{"compound": "H-terminated 4H-SiC(0001̄) (one H per surface C atom)", "system": "etch step (*Si)3CH + H(g) → (*Si)2CH2 + *Si• (H• breaking the C-Si back bond, from the C side), lateral cell size: 0.98 nm²", "method": "r²SCAN+rVV10", "remark": "on the hexagonally stacked one of this polytype's two terraces; charges from the smooth valence density", "Bader charge of the reacting Si atom at the transition state [e]": 2.66, "Bader charge of the reacting C atom at the transition state [e]": -1.81, "Bader charge of the reacting H atom at the transition state [e]": -0.09}
{"compound": "(101) face of α-cristobalite (SiO₂) bearing 4.9 single silanols (≡Si–OH) per square nanometre", "system": "reaction O-SiH2(NHtBu)* + NH2 → O-SiH(NHtBu)* + NH3 (hydrogen abstraction by a radical; following O-H* + SiH2(NHtBu)2 → O-SiH2(NHtBu)* + tBuNH2; the grafted Si is bonded to one O of the surface), computational cell spanning 1.63 nm^2", "method": "r²SCAN+rVV10", "remark": "charges from the smooth valence density", "Bader charge of the reacting Si atom at the transition state [e]": 2.79, "Bader charge of the reacting H atom at the transition state [e]": -0.45, "Bader charge of the reacting N atom at the transition state [e]": -0.93}